ZnS (space group P42/mnm), (001) surface, 3.8 Å film
functional: HSE06@PBE
E_vac − E_CBM: 2.93 eV
measured: ZnS (phase not stated): electron affinity = 3.82 eV (300 K)

anatase-type ZrO2 (space group I41/amd), (001) surface, 8.1 Å film
functional: HSE06@PBE
E_vac − E_CBM: 1.96 eV
measured: ZrO2 (phase not stated): electron affinity = 2.5 eV

hexagonal-diamond Ge (space group P63/mmc), (11-20) surface, 12.0 Å film, hydrogen-capped
functional: DFT (r2SCAN)
E_vac − E_CBM: 3.37 eV

Cd₄SSe₃ (space group Cm), (010) face, 10.6 Å slab
functional: hybrid DFT (HSE06)
E_vac − E_CBM: 3.98 eV

δ-GaSe (space group P6₃mc), nanosheet, number of layers: 1
functional: r2SCAN+D3(BJ)
E_vac − E_CBM: 3.50 eV
measured: GaSe (phase not stated): electron affinity = 3.35 eV

SnSi₂ (space group I4₁/amd), (100) face, 8.2 Å slab, dangling bonds saturated with H
functional: HSEsol
E_vac − E_CBM: 3.49 eV

GaAlP₂ (space group Pmc2₁), (010) face, 13.4 Å slab
functional: PBE+D3
E_vac − E_CBM: 3.96 eV

Sr2HfTiO6 (space group I4/m), (100) surface, 5.6 Å film
functional: DFT-PBEsol
E_vac − E_CBM: 1.81 eV

Ta₂O₅ (space group Pmmn), (010) face, 6.6 Å slab
functional: DFT-PBE
E_vac − E_CBM: 3.59 eV
measured: Ta2O5 (phase not stated): electron affinity = 3.3 eV

Al₂AsSb (space group R3m), (112̄0) face, 14.6 Å slab
functional: revTPSS
E_vac − E_CBM: 4.50 eV

Bi₃SbTe₆, nanosheet
functional: DFT (r2SCAN)
E_vac − E_CBM: 4.40 eV

β-TaNO (space group P2₁/c), (001) face, 5.1 Å slab
functional: HSE06@PBE
E_vac − E_CBM: 4.06 eV